Simulation summary

crystal, symmetry, case, method, result
Cu₇Rh₃(110) surface, C2/m, 14.1 Å slab, PBEsol, theoretical band gap 0.0 eV
Rb2MnCl5Br, I4mm, -, r2SCAN, largest spin moment on one atom 3.106 μB